Simulation summary

CaRuPdIn (F-43m)
functional: PBEsol
lowest zone-center optical phonon frequency (negative if imaginary): 122.6 cm-1

orthorhombic B4ScW2 (Immm)
functional: r2SCAN
atomic volume: 10.0 A^3/atom